First-principles data

We ran r²SCAN+rVV10 on a substitutional Ga impurity at the Zn site (GaZn) (next to 3 Pd) in Ba4PdCuZn2 (P-6m2, No. 187) (1 in 8) and found that its substitution energy is -0.42 eV.
When Al substituting for Mg in MgHf2In3 (Cmmm) (1 in 6) is calculated with PET-OMat-S (machine-learned potential), the substitution energy is 0.04 eV.
When S substituting for O (site 2 of 8) in W3AlO8 (P-1) (1 in 32) is calculated with HSE06 hybrid DFT (remark: doubtful: the cell isn't fully relaxed), the substitution energy is 4.52 eV.
We ran r²SCAN+SOC on a substitutional Au impurity at the Hg site (AuHg) (next to 4 Te) in Hg5SeTe4 (I-4, No. 82) (1 in 15) (remark: doubtful: it includes the strain energy of another functional's geometry) and found that its substitution energy is 0.69 eV.
We ran DFT (PBEsol) on a substitutional Cd impurity at the In site (CdIn) in MgInAlTe4 (I-4, No. 82) (1 in 5) and found that its substitution energy is 0.69 eV.
We ran PET-OMAD-S (machine-learned potential) on a substitutional Ge impurity at the P site (GeP) in Ga3AlP2Sb2 (C2, No. 5) (1 in 8) and found that its substitution energy is 1.19 eV.
When a substitutional F impurity at the O site (FO) in LiNO3 (C2/c, No. 15) (1 in 18) is calculated with r2SCAN meta-GGA, the substitution energy is -0.05 eV.
We ran r2SCAN meta-GGA on a substitutional Be impurity at the Cd site (BeCd) in CdCN2 (R-3m, No. 166) (1 in 13) and found that its substitution energy is -1.00 eV.
When a substitutional Nb impurity at the vanadium site (Nb_V) (site 2 of 2) in V2WMoSi8 (P2/m, No. 10) (1 in 4) is calculated with PET-OMat-S (machine-learned potential), the substitution energy is 0.06 eV.
We ran DFT-LDA on a substitutional Cd impurity at the Ga site (CdGa) in Ga2Al3N5 (Imm2, No. 44) (1 in 10) (remark: doubtful: it includes the strain energy of another functional's geometry) and found that its substitution energy is 4.20 eV.
We ran r2SCAN meta-GGA on a substitutional Te impurity at the Co site (TeCo) in delafossite PtCoO2 (1 in 7) (remark: doubtful) and found that its substitution energy is 5.67 eV.
We ran r²SCAN+D4 on a substitutional C impurity at the N site (CN) (next to 1 Al and 3 Ga) in InGa5Al2N8 (P-4m2, No. 115) (1 in 16) and found that its substitution energy is 4.03 eV.
We ran r2SCAN meta-GGA on Ti substituting for Sn in L12 Pt3Sn (Pm-3m) (1 in 8) and found that its substitution energy is -2.10 eV.
We ran DFT (PBEsol) on Hf substituting for Y in Y3AuAl3Ge2 (P31m) (1 in 9) and found that its substitution energy is 1.13 eV.
We ran MACE-MPA-0 (machine-learned potential) on a substitutional La impurity at the Zr site (LaZr) (site 1 of 4) in Zr5Te6 (P-3m1, No. 164) (1 in 15) and found that its substitution energy is -0.64 eV.
When a substitutional Cl impurity at the Se site (ClSe) in Cd2SnS2Se (P3m1, No. 156) (1 in 4) is calculated with WC (remark: doubtful: it includes the strain energy of another functional's geometry), the substitution energy is -0.25 eV.
When a substitutional Ga impurity at the Au site (GaAu) in AuAg2 (Fddd, No. 70) (1 in 8) is calculated with r²SCAN+SOC (remark: doubtful: it includes the strain energy of another functional's geometry), the substitution energy is 0.05 eV.
We ran r2SCAN meta-GGA on a substitutional Sb impurity at the Sn site (SbSn) (next to 4 Hf, 4 Nb and 1 Zr) in HfZrNb2Sn2 (I4mm, No. 107) (1 in 10) and found that its substitution energy is -0.58 eV.
We ran SCAN+rVV10 on a substitutional Mg impurity at the Al site (MgAl) in AlSBr (C2/m, No. 12) (1 in 12) (remark: doubtful: it includes the strain energy of another functional's geometry) and found that its substitution energy is 1.00 eV.
We ran N12 on a substitutional Pb impurity at the Bi site (PbBi) (site 2 of 2) in a sheet of SnGeBi4Te8 (1 in 8) (remark: doubtful) and found that its substitution energy is 0.33 eV.
When a substitutional Cd impurity at the Au site (CdAu) in CaPdAu (C2/m, No. 12) (1 in 12) is calculated with HSE06 hybrid DFT, the substitution energy is 0.35 eV.
When a substitutional Al impurity at the Ta site (AlTa) in TaB2 (P-3m1, No. 164) (1 in 18) is calculated with HSE06 hybrid DFT (remark: doubtful: it includes the strain energy of another functional's geometry), the substitution energy is 2.15 eV.
We ran optPBE-vdW on H substituting for O in reidite (ZrSiO4) (I41/a) (1 in 16) (remark: doubtful: it includes the strain energy of another functional's geometry) and found that its substitution energy is 6.10 eV.
When a substitutional In impurity at the Zn site (InZn) (site 3 of 3) in Ba4PdZn3 (Pmm2, No. 25) (1 in 12) is calculated with r2SCAN meta-GGA, the substitution energy is -0.68 eV.